Simulation summary

We ran PBE on zirconium dioxide [Pca2_1] (uniaxial strain ε = -1.6% along [001]) (remark: doubtful) and found that its mean electron mass is 1.38 electron masses.

When Ga1 In3 Se4 [P3m1] (uniaxial strain ε = +2% along [11-20]) is calculated with PBE+D3(BJ) (remark: doubtful: the gap is so narrow that the bands may be inverted), the mean electron mass is 0.06 electron masses.

When Ge5 Si3 Sn2 [Imm2] is calculated with GLLB-SC (remark: doubtful), the mean electron mass is 0.25 electron masses.

When Al1 As2 Ga1 [P3m1] (+1.2% equibiaxial strain in (0001)) is calculated with PBE, the mean electron mass is 0.05 electron masses.

When In2 S1 Se2 [P3m1] is calculated with r2SCAN+D4, the mean electron mass is 0.25 electron masses.

When Ag3ClBr2 [P-6m2] is calculated with PBEsol, the mean electron mass is 0.18 electron masses.

We ran GLLB-SC on GeSiO4 [Fmmm] (at 16 GPa) and found that its mean electron mass is 0.66 electron masses.

When Al1 As1 B1 N1 [P-6m2] ((0001) plane strained biaxially by +1%, remaining dimensions unchanged) is calculated with LDA, the mean electron mass is 0.25 electron masses.

When Li2 Nb1 O6 Ta1 [R-3] is calculated with PBEsol, the mean electron mass is 0.61 electron masses.

We ran LAK on Ge1 O6 Si1 Sn1 [P2] and found that its mean electron mass is 0.46 electron masses.

We ran PBEsol+D3(BJ) on a nanosheet of Bi1 Sb3 Te6 (+1.5% equibiaxial in-plane strain) and found that its mean electron mass is 0.09 electron masses.

When As2 Ge1 K1 Na1 [Ima2] is calculated with PBE (remark: doubtful), the mean electron mass is 0.13 electron masses.